Ba2MgPd4Sn3 [P-4m2] was studied in r²SCAN, where its average atomic basin volume of barium from Bader analysis equals 26.5 Å³, its average atomic basin volume of magnesium from Bader analysis equals 8.2 Å³, its average atomic basin volume of palladium from Bader analysis equals 26.6 Å³ and its average atomic basin volume of tin from Bader analysis equals 25.1 Å³.
Within r²SCAN, cubic Laves phase HfCo2 is found to have a total DOS at the Fermi energy calculated with SOC of 0.45 per eV per atom and an atomization energy per atom with SOC of 5.37 eV atom⁻¹.
Na2Pb3Cl8 [C2/m] was studied in r²SCAN shifted to the HSE06 gap + spin-orbit coupling, where its direct absorption onset at α = 1 μm⁻¹ equals 3.90 eV, its calculated absorption onset energy minus bandgap equals 0.06 eV, its direct absorption onset at α = 10 μm⁻¹ equals 4.28 eV, its α at 589 nm (direct transitions only) equals 0.00 per μm and its photovoltaic efficiency limit of a 0.5 μm film from direct optical transitions equals 0.1 %.
Within r²SCAN, KCd(OCN)3 [Pnma] is found to have an average atomic basin volume of potassium from Bader analysis of 19.2 Å³, an average atomic basin volume of cadmium from Bader analysis of 15.1 Å³, an average atomic basin volume of carbon from Bader analysis of 6.4 Å³, an average atomic basin volume of oxygen from Bader analysis of 19.5 Å³ and an average atomic basin volume of nitrogen from Bader analysis of 17.8 Å³.
Within r²SCAN, Zr3Ir4Ge2Si2 [Immm] is found to have a formation energy from the elements of -0.98 eV atom⁻¹.
Cs3Ca2At2Br5 [I4/mmm] was studied in r²SCAN shifted to the HSE06 gap + spin-orbit coupling, where its direct absorption onset at α = 1 μm⁻¹ equals 3.99 eV, its calculated absorption onset energy minus bandgap equals 0.11 eV, its direct absorption onset at α = 10 μm⁻¹ equals 4.62 eV, its α at 589 nm (direct transitions only) equals 0.00 per μm and its photovoltaic efficiency limit of a 0.5 μm film from direct optical transitions equals 0.1 %.
Ta6Nb5Rh [Immm] was studied in r²SCAN, where its reflectivity at 450 nm equals 53 %, its reflectivity at 550 nm equals 57 %, its reflectivity at 633 nm equals 62 % and its reflectivity at 650 nm equals 63 %.
Gd4MgIr [F-43m] was studied in r²SCAN, where its G-modulus equals 25.1 GPa, its elastic modulus (E) equals 65.4 GPa, its Poisson's ratio equals 0.30, its crystal density equals 8.43 g/cm³, its hydrostatic bulk modulus equals 55.7 GPa and its universal anisotropy equals 0.00.
Within r²SCAN, Nd2Pd2O7 [Fd-3m] is found to have a volume per atom of 12.8 Å3/atom.
TlSe-type In0.5Ga0.5Se was studied in r²SCAN+rVV10, where its principal EFG component Vzz at the In site equals -22.3 ×10²¹ V/m², its EFG asymmetry parameter η at the In site equals 0.00, its size of the In NMR quadrupolar coupling CQ equals 417 MHz, its In NQR frequency ν_NQR (highest line) equals 69.5 MHz, its principal EFG component Vzz at the Ga site equals -0.27 ×10²¹ V/m² and its EFG asymmetry parameter η at the Ga site equals 0.00.
MgCrP2O7 [P21/c] was studied in r²SCAN+U, where its average atomic basin volume of magnesium from Bader analysis equals 5.1 Å³, its average atomic basin volume of chromium from Bader analysis equals 11.1 Å³, its average atomic basin volume of phosphorus from Bader analysis equals 2.7 Å³ and its average atomic basin volume of oxygen from Bader analysis equals 15.0 Å³.
LiInW2O8 [C2/c] was studied in r²SCAN, where its average atomic basin volume of lithium from Bader analysis equals 3.3 Å³, its average atomic basin volume of indium from Bader analysis equals 11.4 Å³, its average atomic basin volume of tungsten from Bader analysis equals 8.9 Å³ and its average atomic basin volume of oxygen from Bader analysis equals 13.2 Å³.
Cs2LiAlBi2 [Ibam] was studied in r²SCAN shifted to the HSE06 gap + spin-orbit coupling, where its na(589 nm) equals 3.42, its n (E ∥ b, λ = 589 nm) equals 3.29 and its c-axis refractive index at 589 nm equals 3.79.
Ag2CuCdCl6 [P1] was studied in r²SCAN+U, where its Cu–Cl nearest-neighbor distance equals 2.30 Å, its Cd–Cl nearest-neighbor distance equals 2.51 Å and its Ag–Cl nearest-neighbor distance equals 2.57 Å.
BiSc2NbO8 [Cmmm] was studied in r²SCAN, where its average atomic basin volume of bismuth from Bader analysis equals 12.7 Å³, its average atomic basin volume of scandium from Bader analysis equals 8.4 Å³, its average atomic basin volume of niobium from Bader analysis equals 9.0 Å³ and its average atomic basin volume of oxygen from Bader analysis equals 13.7 Å³.
RbLiBaCl4 [P21/m] was studied in r²SCAN+rVV10, where its b-axis hole effective mass equals 0.57 mₑ, its c-axis hole effective mass equals 19 mₑ and its mh* normal to the bc plane equals 28 mₑ.